Calculations on the (11-20) facet of LiBaInCl6 [P312] (9.9 Å slab) with HSE yield a calculated band gap of 4.6 eV.